Computed values

amorphous In-Ga-Zn-O (In:Ga:Zn = 3:2:1), Ga atom (with a share of the trapped electrons; neighbours O at 1.83, 1.89 and 1.91 Å; nearest metal Ga at 2.44 Å; 1.66 Å from the defect) at an O vacancy (charge 0; the missing O was bonded to 2 In and 2 Ga; nearest metals Ga at 1.7 Å, Ga at 1.8 Å, In at 2.0 Å, In at 2.4 Å and In at 3.5 Å)
functional: r2SCAN
remark: a learned potential made the glass; includes a lasting rearrangement of the glass
gain ΔN_s in sphere-integrated s-state occupation, referenced to the same atom in the defect-free system: 0.08

amorphous indium zinc oxide with an atomic In:Zn ratio of 1:2, Zn atom (with a share of the trapped electrons; neighbours O at 1.98, 2.01 and 2.04 Å; nearest metal In at 2.56 Å; 1.89 Å from the defect) at an O vacancy holding one H (charge -1; as H on metal; the missing O was bonded to 2 In and 2 Zn; nearest metals Zn at 1.9 Å, In at 1.9 Å, Zn at 2.4 Å, In at 2.6 Å and Zn at 3.0 Å)
functional: r2SCAN
remark: a learned potential made the glass; it may ionize in a larger cell; metals trap two of the electrons, and in HSE06 such forms are almost never as stable as charge +1
gain ΔN_s in sphere-integrated s-state occupation, referenced to the same atom in the defect-free system: 0.05

amorphous In-Ga-Zn-O (In:Ga:Zn = 10:1:1), In atom (with a share of the trapped electrons; neighbours O at 2.09, 2.13, 2.20 and 2.20 Å; nearest metal In at 2.88 Å; 2.76 Å from the defect) at interstitial H (charge -1; as a hydroxyl; nearest metals In at 2.7 Å, In at 2.8 Å, In at 2.8 Å, In at 3.0 Å and In at 3.0 Å)
functional: r2SCAN
remark: a learned potential made the glass; metals trap two of the electrons, and in HSE06 such forms are almost never as stable as charge +1; includes a lasting rearrangement of the glass
gain ΔN_s in sphere-integrated s-state occupation, referenced to the same atom in the defect-free system: 0.06

amorphous In-Ga-Zn-O (In:Ga:Zn = 4:2:3), In atom (with a share of the trapped electrons; neighbours O at 2.13, 2.23, 2.25 and 2.27 Å; nearest metal Zn at 2.78 Å; 1.54 Å from the defect) at an O vacancy with one H 2.2 Å away (charge -1; as H on metal; the missing O was bonded to 2 In and 2 Ga; the metals nearest to the vacant site are In at 1.5 Å, Zn at 1.7 Å, In at 2.3 Å, Ga at 2.8 Å and Ga at 3.7 Å)
functional: r2SCAN
remark: a learned potential made the glass; metals trap two of the electrons, and in HSE06 such forms are almost never as stable as charge +1
gain ΔN_s in sphere-integrated s-state occupation, referenced to the same atom in the defect-free system: 0.10

amorphous indium zinc oxide with an atomic In:Zn ratio of 2:1, In atom (with a share of the trapped electrons; neighbours O at 2.06, 2.14, 2.21 and 2.24 Å; nearest metal Zn at 2.73 Å; 5.04 Å from the defect) at interstitial H (charge -1; as a hydroxyl; nearest metals Zn at 2.3 Å, Zn at 2.4 Å, Zn at 2.7 Å, In at 2.7 Å and In at 3.0 Å)
functional: r2SCAN
remark: a learned potential made the glass; it may ionize in a larger cell; metals trap two of the electrons, and in HSE06 such forms are almost never as stable as charge +1
gain ΔN_s in sphere-integrated s-state occupation, referenced to the same atom in the defect-free system: 0.10

amorphous In-Ga oxide (In:Ga = 3:1), In atom (with a share of the trapped electrons; neighbours O at 2.11, 2.17 and 2.19 Å; nearest metal In at 2.80 Å; 3.25 Å from the defect) at interstitial H (charge -1; as a hydroxyl; nearest metals In at 2.6 Å, In at 2.6 Å, In at 3.0 Å, In at 3.0 Å and Ga at 3.2 Å)
functional: r2SCAN
remark: a learned potential made the glass; it may ionize in a larger cell; metals trap two of the electrons, and in HSE06 such forms are almost never as stable as charge +1; includes a lasting rearrangement of the glass
gain ΔN_s in sphere-integrated s-state occupation, referenced to the same atom in the defect-free system: 0.27

Ga2O3 (amorphous), Ga atom (with a share of the trapped electrons; neighbours O at 1.87, 1.89 and 1.92 Å; nearest metal Ga at 2.46 Å; 1.53 Å from the defect) at an O vacancy (charge 0; the missing O was bonded to 3 Ga; nearest metals Ga at 1.4 Å, Ga at 1.5 Å, Ga at 2.8 Å, Ga at 3.2 Å and Ga at 3.3 Å)
functional: r2SCAN
remark: a learned potential made the glass
gain ΔN_s in sphere-integrated s-state occupation, referenced to the same atom in the defect-free system: 0.07

amorphous In-Ga-Zn-O (In:Ga:Zn = 5:1:3), In atom (with a share of the trapped electrons; neighbours O at 2.11, 2.19, 2.20 and 2.22 Å; nearest metal In at 2.96 Å; 1.9 Å from the defect) at an O vacancy (charge 0; the missing O was bonded to 4 In; nearest metals In at 1.8 Å, In at 1.9 Å, In at 1.9 Å, In at 3.6 Å and In at 3.7 Å)
functional: r2SCAN
remark: a learned potential made the glass
gain ΔN_s in sphere-integrated s-state occupation, referenced to the same atom in the defect-free system: 0.07

amorphous gallium zinc oxide with an atomic Ga:Zn ratio of 2:1, Ga atom (with a share of the trapped electrons; neighbours O at 1.91, 1.93 and 1.94 Å; nearest metal Ga at 2.65 Å; 1.49 Å from the defect) at an O vacancy (charge 0; the missing O was bonded to 2 Ga and 1 Zn; nearest metals Ga at 1.4 Å, Ga at 1.5 Å, Zn at 2.1 Å, Zn at 3.1 Å and Ga at 3.1 Å)
functional: r2SCAN
remark: a learned potential made the glass
gain ΔN_s in sphere-integrated s-state occupation, referenced to the same atom in the defect-free system: 0.08

amorphous In-Ga-Zn-O (In:Ga:Zn = 1:3:2), Ga atom (with a share of the trapped electrons; neighbours O at 1.82, 1.86 and 2.05 Å; nearest metal In at 2.57 Å; 2.34 Å from the defect) at interstitial H (charge -1; as a hydroxyl; nearest metals Ga at 2.3 Å, Zn at 2.4 Å, Zn at 2.7 Å, In at 2.8 Å and Ga at 2.8 Å)
functional: r2SCAN
remark: a learned potential made the glass; metals trap two of the electrons, and in HSE06 such forms are almost never as stable as charge +1; includes a lasting rearrangement of the glass
gain ΔN_s in sphere-integrated s-state occupation, referenced to the same atom in the defect-free system: 0.11

amorphous In-Ga-Zn-O (In:Ga:Zn = 2:3:1), In atom (with a share of the trapped electrons; neighbours O at 2.19, 2.20, 2.26, 2.28 and 2.44 Å; nearest metal Ga at 3.07 Å; 1.91 Å from the defect) at an O vacancy (charge 0; the missing O was bonded to 2 In and 2 Ga; nearest metals Ga at 1.7 Å, In at 1.9 Å, Ga at 2.6 Å, In at 2.7 Å and Ga at 3.6 Å)
functional: r2SCAN
remark: a learned potential made the glass
gain ΔN_s in sphere-integrated s-state occupation, referenced to the same atom in the defect-free system: 0.07

In2O3 (amorphous), In atom (with a share of the trapped electrons; neighbours O at 2.08, 2.22 and 2.26 Å; nearest metal In at 2.93 Å; 3.18 Å from the defect) at interstitial H (charge -1; as a hydroxyl; nearest metals In at 2.4 Å, In at 2.6 Å, In at 2.6 Å, In at 2.9 Å and In at 2.9 Å)
functional: r2SCAN
remark: a learned potential made the glass; it may ionize in a larger cell; metals trap two of the electrons, and in HSE06 such forms are almost never as stable as charge +1; includes a lasting rearrangement of the glass
gain ΔN_s in sphere-integrated s-state occupation, referenced to the same atom in the defect-free system: 0.17

amorphous In-Ga-Zn oxide (In:Ga:Zn = 1:2:1), Ga atom (with a share of the trapped electrons; neighbours O at 1.84, 1.89 and 1.91 Å; nearest metal In at 2.85 Å; 1.7 Å from the defect) at an O vacancy (charge 0; the missing O was bonded to 1 In, 1 Ga and 1 Zn; nearest metals Ga at 1.7 Å, In at 1.8 Å, Zn at 1.9 Å, Ga at 3.7 Å and In at 4.0 Å)
functional: r2SCAN
remark: a learned potential made the glass
gain ΔN_s in sphere-integrated s-state occupation, referenced to the same atom in the defect-free system: 0.05

amorphous In-Ga-Zn-O (In:Ga:Zn = 1:4:1), In atom (with a share of the trapped electrons; neighbours O at 2.11, 2.30, 2.44 and 2.55 Å; nearest metal Ga at 2.75 Å; 3.47 Å from the defect) at interstitial H (charge -1; as a hydroxyl; nearest metals Ga at 2.5 Å, Zn at 2.7 Å, In at 2.7 Å, Ga at 3.0 Å and In at 3.0 Å)
functional: r2SCAN
remark: a learned potential made the glass; it may ionize in a larger cell; metals trap two of the electrons, and in HSE06 such forms are almost never as stable as charge +1; includes a lasting rearrangement of the glass
gain ΔN_s in sphere-integrated s-state occupation, referenced to the same atom in the defect-free system: 0.30

amorphous In-Ga-Zn oxide (In:Ga:Zn = 4:1:1), Ga atom (with a share of the trapped electrons; neighbours O at 1.87, 1.88 and 1.96 Å; nearest metal Zn at 2.49 Å; 1.74 Å from the defect) at an O vacancy (charge 0; the missing O was bonded to 2 In, 1 Ga and 1 Zn; nearest metals Zn at 1.7 Å, Ga at 1.7 Å, In at 2.4 Å, In at 2.4 Å and Ga at 3.3 Å)
functional: r2SCAN
remark: a learned potential made the glass
gain ΔN_s in sphere-integrated s-state occupation, referenced to the same atom in the defect-free system: 0.08

InGaZnO4 quenched into the amorphous state at 3 K ps⁻¹, Ga atom (with a share of the trapped electrons; neighbours O at 1.88, 1.93 and 1.94 Å; nearest metal Zn at 2.40 Å; 1.53 Å from the defect) at an O vacancy with one H 3.6 Å away (charge -1; as H on metal; the missing O was bonded to 2 In and 1 Zn; the metals nearest to the vacant site are Zn at 1.4 Å, Ga at 1.5 Å, In at 2.4 Å, Zn at 2.9 Å and Zn at 3.5 Å)
functional: r2SCAN
remark: a learned potential made the glass; metals trap two of the electrons, and in HSE06 such forms are almost never as stable as charge +1
gain ΔN_s in sphere-integrated s-state occupation, referenced to the same atom in the defect-free system: 0.12